First-principles data

According to DFT (r2SCAN), an In atom (bonded to 4 O and 1 H; to 5 O without the defect; 2.18 Å from the defect) at an O vacancy holding one H (charge -1; as H on metal; the missing O was bonded to 3 In and 1 Zn; nearest metals In at 1.7 Å, Zn at 2.0 Å, In at 2.5 Å, In at 2.7 Å and In at 2.8 Å) in amorphous InGaZnO4 of low density (5.53 g/cm³) (remark: such values missed their lab check, which had only other elements; a learned potential made the glass; it may ionize in a larger cell; metals trap two of the electrons, and in HSE06 such forms are almost never as stable as charge +1) has a ¹¹⁵In quadrupolar coupling constant C_Q of -264 MHz and a η<sub>Q</sub> of 0.80.